According to PET-MAD-S 1.6 (machine-learned potential), SrRuRhP2 (space group I-4m2) has an average volume per atom of 19 Å³/atom. According to r2SCAN, Hf3Si (space group I-4) has an average volume per atom of 20 Å³/atom. According to GAM, SnTiBa₂O₆ (space group P4/mmm, tetragonal) has an average volume per atom of 14 Å³/atom. At the LDA level, Zn4SeTe3 (space group Cm) shows an average volume per atom of 26 Å³/atom.